Calculated properties

[r²SCAN on r²SCAN+rVV10 geometries] (101) surface of α-cristobalite SiO2 with a single-silanol density of 4.9 nm⁻², intact adsorbed MoCl5, coverage 0.61 per nm²: adsorbate-induced VL shift vs. the surface before adsorption = 0.04 eV
[r²SCAN on r²SCAN+rVV10 geometries] hydroxylated (-111) surface of monoclinic ZrO2 with 4.5 bridging OH groups per nm², intact adsorbed acetone, coverage 0.75 per nm² (remark: a bond of the surface opens): adsorbate-induced VL shift vs. the surface before adsorption = -0.21 eV
[r²SCAN on r²SCAN+rVV10 geometries] fluorinated wurtzite-phase ZnO(10-10) carrying 11.9 F/nm², reacted WF6 (split into F5W (on O and Zn) and F (on Zn)), coverage 0.75 per nm² (remark: the surface is metastable, as it has a lower form; other products may be lower): adsorbate-induced VL shift vs. the surface before adsorption = -0.12 eV
[r²SCAN on r²SCAN+rVV10 geometries] clean monoclinic HfO2(-111) surface, adsorbed product of the step SiCl4 → SiCl3* + Cl*, coverage 0.76 per nm² (remark: the product may have lower forms): adsorbate-induced VL shift vs. the surface before adsorption = 0.19 eV
[r²SCAN on r²SCAN+rVV10 geometries] a-InGaZnO4 (6.9 OH/nm²), intact adsorbed In(NMe2)3, coverage 0.86 per nm² (remark: one small patch, and a learned potential made the glass; the surface is metastable, as it has a lower form): adsorbate-induced VL shift vs. the surface before adsorption = -0.98 eV
[r²SCAN on r²SCAN+rVV10 geometries] pristine α-Al2O3(0001), intact adsorbed C2H2, coverage 0.73 per nm²: adsorbate-induced VL shift vs. the surface before adsorption = 0.26 eV
[r²SCAN on r²SCAN+rVV10 geometries] bare Ge(100), with buckled dimers (p(2×2)), intact adsorbed benzotriazole, coverage 0.78 per nm²: adsorbate-induced VL shift vs. the surface before adsorption = -1.27 eV
[r²SCAN on r²SCAN+rVV10 geometries] β-Si3N4(0001) with 6.0 NH2 and 6.0 NH per nm², adsorbed product of the step N-H* + VO(OiPr)3 → N-VO(OiPr)2* + iPrOH, coverage 0.67 per nm² (remark: the product may have lower forms): adsorbate-induced VL shift vs. the surface before adsorption = 0.24 eV
[r²SCAN on r²SCAN+rVV10 geometries] clean In0.5Ga0.5As(110), intact adsorbed SiMe3(NMe2), coverage 0.69 per nm² (remark: the alloy is an ordered stand-in): adsorbate-induced VL shift vs. the surface before adsorption = -0.84 eV
[r²SCAN on r²SCAN+rVV10 geometries] Si(111) surface with each topmost Si atom capped by one CH3, reacted ClF3 (split into ClF (with no bond to the surface), CH3F (with CH3 from the slab, with no bond to the surface) and F (on Si)), coverage 0.87 per nm² (remark: other products may be lower): adsorbate-induced VL shift vs. the surface before adsorption = 0.62 eV
[r²SCAN on r²SCAN+rVV10 geometries] F-covered anatase TiO2(101) surface with 5.2 nm⁻² terminal and 5.2 nm⁻² bridging F, reacted SiH2I2 (split into FH2ISi (with F from the slab, with no bond to the surface) and I (on Ti)), coverage 0.86 per nm² (remark: other products may be lower): adsorbate-induced VL shift vs. the surface before adsorption = -0.49 eV
[r²SCAN on r²SCAN+rVV10 geometries] clean GaAs(110), intact adsorbed WF6, coverage 0.74 per nm²: adsorbate-induced VL shift vs. the surface before adsorption = 0.48 eV